Simulation summary

compound & case & functional & remark & result \\
\hline
reaction Ru(Me-amd)(CO)2* → Ru(CO)2* + Me-amd* on Ru(10-15) & Me-amd: N,N'-dimethylacetamidinate & r2SCAN+rVV10//rev-vdW-DF2 & this method puts whole depositions too far uphill & reaction energy at infinite separation of the adsorbed species -0.23 eV \\
breakdown of CCCH(O)O already adsorbed on molybdenum (321) into HCOO* and C2* & - & rev-vdW-DF2 & not checked against measurements & reaction energy at infinite separation of the adsorbed species -0.36 eV \\
α-cristobalite SiO$_2$(101) surface with a single-silanol density of 4.9 nm⁻² & reaction O-Hf(C5H5)(NMe2)2* + OH → O-Hf(C5H5)(NMe2)(OH)* + NMe2 (ligand's substitution by a radical; following O-H* + HfCp(NMe2)3 → O-Hf(C5H5)(NMe2)2* + HNMe2; the grafted Hf is bonded to one O of the surface), 1.63 nm² surface cell & RPBE//r2SCAN+rVV10 & not checked against measurements & reaction energy after desorption of the gaseous product, relative to the separated reactants -2.14 eV \\
transfer of the cyclo-C(CHCH$_3$)CHCHCHCH ligand from the Ir adatom of Ir(cyclo-C(CHCH$_3$)CHCHCHCH)* to the Ir(211) surface & - & r2SCAN+rVV10//rev-vdW-DF2 & this method puts whole depositions too far uphill & reaction energy at infinite separation of the adsorbed species 0.42 eV \\
the reaction cyclo[C(CH2CH3)CH2CH2CH2CH]* → cyclo[C(CH2CH3)CH2CH2CHCH]* + H* on Al/Ir-terminated IrAl(110) & - & RPBE//rev-vdW-DF2 & not checked against measurements & reaction energy at infinite separation of the adsorbed species -0.05 eV \\
otherwise clean pseudomorphic Si$_{0.5}$Ge$_{0.5}$(001)-2×1 on Si (−2.0% in-plane strain) & reaction GeH2* → GeH* + H* (decomposition of an adsorbed fragment; the group's H moves to a surface Ge atom that is bonded to its site) bridging neighbouring atoms of two dimers in one row (Si and Si), 2.36 nm² surface cell & RPBE//r2SCAN+rVV10 & not checked against measurements; a state with two lone dangling bonds may have a lower, spin-polarized form; one random arrangement of the alloy; other bonds change too & reaction energy, E(products) − E(reactants) -0.10 eV \\
elementary step *Al(CH$_3$) + *H → *Al + *CH$_4$ over Rh(111) & - & r2SCAN+rVV10//rev-vdW-DF2 & this method puts whole depositions too far uphill; the slab's lower magnetic state isn't used & reaction energy at infinite separation of the adsorbed species 0.74 eV \\
clean W(110) surface & reaction [S]* + HfI4 → I* + [S]HfI3* at a full inhibitor layer of butanethiol (bound by BuSH → C4H9* + S* + ½ H2; 2.7 per nm²), 1.48 nm² supercell & optB88-vdW//r2SCAN+rVV10 & not checked against measurements & energy change of reaction from isolated reactants to adsorbed products -0.87 eV; overall energy change of reaction from isolated reactants to isolated products 3.35 eV \\